DFT results

crystal, symmetry, system, method, total spin magnetic moment of the cell [μ_B], maximum atom-resolved spin moment [μ_B]
SiGeO₄, Cmmm, "neutral Ge-site vacancy, supercell of 24 atoms", r2SCAN meta-GGA, 3.975, 0.584